| formula | space group | system | functional | volume [Å³/atom] |
|---|---|---|---|---|
| monoclinic ordered Si0.5Ge0.125Sn0.375 | Cm | -3% (001) biaxial strain | DFT (PBEsol) | 24.5 |